Calculated properties

DFT (LDA) gives a sheet of AlB7N4P4 (space group Cm) (2 layers) a D(E) averaged from about 0.2 eV below to about 0.2 eV above EF of 0.073 states/eV per atom.
DFT (r2SCAN) predicts that a (001)-oriented Pd₆CuGa₅ surface (space group P2/m, #10) (18.4 Å film) has a D(E) averaged from about 0.2 eV below to about 0.2 eV above EF of 0.348 states/eV per atom.
DFT-PBEsol predicts that a (110)-oriented Ti₃TaNb surface (space group C2/m, #12) (12.8 Å film) has a D(E) averaged from about 0.2 eV below to about 0.2 eV above EF of 1.612 states/eV per atom.
DFT-PBEsol gives a (010)-oriented Y₂NiGe surface (space group P2₁/m, #11) (4.1 Å film) a D(E) averaged from about 0.2 eV below to about 0.2 eV above EF of 0.523 states/eV per atom.